Simulation summary

formula  system  theory  combined contribution of all germanium atoms to the net spin magnetisation [electrons]  combined contribution of all hydrogen atoms to the net spin magnetisation [electrons]  combined contribution of all silicon atoms to the net spin magnetisation [electrons]
zinc-blende Si0.5Ge0.5  complex formed by the silicon vacancy and hydrogen in an interstitial position, chemically ordered alloy, defect charge 0, total spin 1/2, approximate point group Cs  r2SCAN on HSE06 geometries  0.67  0.04  0.29